{"formula": "MgCd2HgS4", "sg": "I-42m", "xc": "r²SCAN", "harmonic mean of the directional hole effective masses [m₀]": 0.512}
{"formula": "MgCdZn5S7", "sg": "R3m", "xc": "SCAN+rVV10", "harmonic mean of the directional hole effective masses [m₀]": 0.602}
{"formula": "HfSi2GeO8", "sg": "Cmmm", "xc": "LDA", "harmonic mean of the directional hole effective masses [m₀]": 1.541}
{"formula": "Cd4ZnTe5", "sg": "I-4m2", "xc": "TASK", "harmonic mean of the directional hole effective masses [m₀]": 0.269}